r2SCAN meta-GGA predicts that an O atom (bonded to 2 Ga and 1 Zn at 1.83 to 1.91 Å) in amorphous InGaZnO4 of low density (4.75 g/cm³) (defect-free, quenched sample 7) (remark: such values missed their lab check; a learned potential made the glass) has a ¹⁷O C_Q of 4.80 MHz and a quadrupolar asymmetry parameter η$_{Q}$ of 0.27.